Simulation summary

* α-Al₂O₃, zirconium–zirconium complex (Zr_{Al}–Zr_{Al}), charge -1, spin 1/2, about Ci symmetry, nucleus: O with 2 Al at 1.74 to 1.83 Å and 2 Zr at 2.09 to 2.12 Å, 2.09 Å from the atom with the most spin, mean of 2 alike: PBEsol on HSE06 geometries isotropic ¹⁷O hyperfine coupling a 3.17 MHz, axial ¹⁷O hyperfine coupling b (A∥ = a + 2b) -3.71 MHz, quadrupole coupling eQVzz/h of ¹⁷O -2.16 MHz, net spin on the atom (in its Voronoi cell) 0.047 electrons